Computed values

When trigonal ZnMgO2 (No. 156) is calculated with PBE (remark: doubtful: it includes the strain energy of another functional's geometry), the formation energy is -1.96 eV/atom. When NiPS3 (C2/m) is calculated with PBE (remark: doubtful: it includes the strain energy of another functional's geometry), the formation energy is -0.26 eV/atom. When BScN2 (P-4m2) is calculated with LDA (remark: doubtful: it includes the strain energy of another functional's geometry), the formation energy is -1.03 eV/atom. In experiments on MgTiO3 (R-3), the formation enthalpy is -3.2567 eV/atom (298 K). When MgTiO3 (I4/mcm) is calculated with LDA (remark: doubtful: it includes the strain energy of another functional's geometry), the formation energy is -3.04 eV/atom. We ran AM05 on rhombohedral CdY2P2Br2 (No. 160) (remark: doubtful: it includes the strain energy of another functional's geometry) and found that its formation energy is -1.10 eV/atom. When cubic ZrHfLaNaO6 (No. 216) is calculated with SevenNet-0 (machine-learned potential), the formation energy is -3.12 eV/atom. We ran PET-OMat-S (machine-learned potential) on rhombohedral InP3 (indium triphosphide) (No. 166) and found that its formation energy is -0.09 eV/atom. When hexagonal Cu3Te2Se (No. 187) is calculated with MACE-MPA-0 (machine-learned potential), the formation energy is -0.04 eV/atom. We ran PBE on tetragonal CoZr5Sb9 (No. 85) and found that its formation energy is -0.53 eV/atom. When tetragonal Nb2SrLi2Se7 (No. 139) is calculated with PBEsol, the formation energy is -0.88 eV/atom. When cubic Fe4YLu (No. 216) is calculated with PBEsol, the formation energy is -0.13 eV/atom. We ran optB88-vdW on WMoSeTe3 (P3m1) (remark: doubtful: it includes the strain energy of another functional's geometry) and found that its formation energy is -0.19 eV/atom. When trigonal HgCdS2 (No. 156) is calculated with PET-OMAD-S (machine-learned potential), the formation energy is -0.41 eV/atom. When rhombohedral Sn2ZnMgO6 (No. 146) is calculated with PBE, the formation energy is -1.77 eV/atom. We ran PBEsol on orthorhombic Ru2NbTa (No. 47) and found that its formation energy is -0.24 eV/atom. We ran WC on rhombohedral FeMnO3 (No. 161) (remark: not the ground state; doubtful: it includes the strain energy of another functional's geometry) and found that its formation energy is -1.33 eV/atom. We ran PBE on AlScO3 (Pm-3m) and found that its formation energy is -2.86 eV/atom. When orthorhombic Li3NbO4 (lithium orthoniobate) (No. 62) is calculated with PBEsol, the formation energy is -2.49 eV/atom. We ran PBEsol on Ag6GeCrS8 (Pm) and found that its formation energy is -0.23 eV/atom. We ran PBEsol on Ti2IrPdSi4 (Pm) and found that its formation energy is -0.59 eV/atom. We ran PBEsol on NbTi2Ni2Si3 (Pm) and found that its formation energy is -0.48 eV/atom. When rhombohedral AlInSb2 (No. 166) is calculated with MACE-MPA-0 (machine-learned potential), the formation energy is 0.01 eV/atom. When cubic Co4MoZr (No. 216) is calculated with SevenNet-l3i5 (machine-learned potential), the formation energy is -0.16 eV/atom. We ran MACE-MPA-0 (machine-learned potential) on orthorhombic Ta4CN3 (No. 65) and found that its formation energy is -0.88 eV/atom.